## amorphous HfO2 with 6.7 OH per nm², reaction GaCl3 → GaCl2* + Cl* at a full inhibitor layer of aniline (bound by aniline + OH* → C6H6N* + H2O; 4.2 per nm²), less one molecule per cell,, 1.19 nm² cell, gas at 10 Pa
transition-state theory on ωB97M-V//r2SCAN+rVV10 results
remark: not checked against measurements; in the adsorbed product the ligand only bridges to the surface; one patch of a glass that a learned potential made; the product can fall back, so it assumes a further step that takes 1 s; with estimated vibrations
common logarithm of the net per-site reaction rate in s⁻¹ at 150 °C, competition from other reactions ignored: -3.6
common logarithm of the net per-site reaction rate in s⁻¹ at 250 °C, competition from other reactions ignored: -5.2
common logarithm of the net per-site reaction rate in s⁻¹ at 350 °C, competition from other reactions ignored: -6.5